compound  space group  system  method  remark  theoretical bandgap [eV]
ordered Mg<sub>0.4</sub>Cd<sub>0.6</sub>Se  R-3m, No. 166  under +3.6% shear between [1-100] and [11-20]  optB88-vdW  doubtful: the gap is so narrow that the bands may be crossed or inverted  0.12
BaSrPt2Ga2  P-3m1  -  PBEsol  -  0.00